Computed values

When AlMe3 adsorbed on α-cristobalite SiO2(101) with 4.9 NH2 per nm² (0.61 intact molecules per nm²) is calculated with RPBE-D3//r²SCAN+rVV10 (remark: not checked against measurements; counts from the monomer, though the vapour can be largely dimers; the surface is metastable, as it has a lower form), the adsorption energy (negative if bound) is -1.38 eV.

We ran ωB97M-V//r²SCAN+rVV10 on atomic F adsorbed on AlN(0001), with OH on three in four of the top Al atoms and H2O on the rest (adsorbate density 1.00 nm^-2) (remark: not checked against measurements; the slab has an unscreened polarization field; the surface is metastable, as it has a lower form; a bond of the surface opens) and found that its adsorption energy (negative if bound) is -1.76 eV and its adsorption energy (against half a free F2 molecule) is -0.94 eV.

When SiH2Cl2 adsorbed on the hydroxylated α-Al2O3 (0001) surface (15.3 bridging OH nm⁻²) (0.73 intact molecules per nm²) is calculated with RPA@PBEsol//r²SCAN+rVV10 (remark: not checked against measurements; a bond of the surface opens), the adsorption energy (negative if bound) is -0.19 eV.

We ran HSE06-D3//r²SCAN+rVV10 on tBuOH adsorbed on hydroxylated anatase TiO2(001), with 4.7 terminal OH per nm² (0.78 intact molecules per nm²) (remark: not checked against measurements; the real surface's reconstruction is left out) and found that its adsorption energy (negative if bound) is -0.92 eV.

When TiCl4 adsorbed on hydroxylated monoclinic ZrO2(-111), with 2.3 terminal OH, 2.3 bridging OH and 2.3 H2O per nm² (coverage 0.75 per nm², intact) is calculated with r²SCAN+rVV10 (remark: not checked against measurements; partly dissociated, with a bond stretched by over 18%; a bond of the surface opens), the adsorption energy (negative if bound) is -2.41 eV.

When H2Se adsorbed on Si(111), with one H on each top Si atom (coverage 0.87 per nm², intact) is calculated with r²SCAN+rVV10 (remark: not checked against measurements), the adsorption energy (negative if bound) is -0.12 eV.

When atomic chlorine adsorbed on iridium (111) with oxygen preadsorbed at 5.8 atoms/nm² (1.03 nm² surface supercell) is calculated with RPBE//rev-vdW-DF2 (remark: the same calculation in rev-vdW-DF2 missed its lab check on clean surfaces), the adsorption energy (negative if bound) is -2.35 eV and the change in adsorption energy from the clean surface (positive if weaker) is 0.21 eV.

When SiH3N(CH3)2/NiSi(111) with mixed Ni/Si termination is calculated with r²SCAN+rVV10//rev-vdW-DF2 (remark: the same calculation in rev-vdW-DF2 missed its lab check; some starts fell apart, so it may be short-lived), the adsorption energy (negative if bound) is -1.40 eV and the formation energy (against CH4(g), NH3(g), SiH4(g) and H2(g)) is 0.46 eV.

When trisilylamine adsorbed on a free monolayer of h-BN (coverage 0.74 per nm², intact) is calculated with r²SCAN+rVV10 (remark: not checked against measurements), the adsorption energy (negative if bound) is -0.48 eV.

We ran rev-vdW-DF2 on HCl adsorbed on Rh(111) (remark: this method missed its lab check) and found that its adsorption energy (negative if bound) is -0.33 eV.

When AlCl3 adsorption on fluorinated monoclinic HfO2(001), bridging F coverage 7.6 nm⁻² (0.95 intact molecules per nm²) is calculated with RPBE-D3//r²SCAN+rVV10 (remark: not checked against measurements; one of several forms of this termination; counts from the monomer, though the vapour can be largely dimers; the surface is metastable, as it has a lower form), the adsorption energy (negative if bound) is -1.72 eV.

When ZrCp(NMe2)3 adsorbed on β-Si3N4(0001) with 6.0 NH2 and 6.0 NH per nm² (0.67 intact molecules per nm²) is calculated with RPBE-D3//r²SCAN+rVV10 (remark: not checked against measurements), the adsorption energy (negative if bound) is -0.98 eV.